Computed values

RPBE//rev-vdW-DF2 predicts that MoF5 + 5/3 SiH3CH3 → Mo + 5/3 SiF3CH3 + 5/2 H2 (solid Mo, all other species gaseous) (remark: this method missed its lab check, putting depositions too far uphill) has an electronic energy change of the reaction, ΔE of -5.49 eV, a thermodynamic driving force as ΔG of reaction at 200 °C, each gas at 1 bar of -6.03 eV, a thermodynamic driving force as ΔG of reaction at 300 °C, each gas at 1 bar of -6.14 eV and a thermodynamic driving force as ΔG of reaction at 400 °C, each gas at 1 bar of -6.25 eV.

rev-vdW-DF2 predicts that the overall reaction RuO4 (g) + 4SiH4 (g) → Ru (s) + 4SiH3OH (g) (remark: this method missed its lab check, putting depositions too far uphill) has an electronic energy change of the reaction, ΔE of -8.96 eV, a thermodynamic driving force as ΔG of reaction at 200 °C, each gas at 1 bar of -8.30 eV, a thermodynamic driving force as ΔG of reaction at 300 °C, each gas at 1 bar of -8.26 eV and a thermodynamic driving force as ΔG of reaction at 400 °C, each gas at 1 bar of -8.22 eV.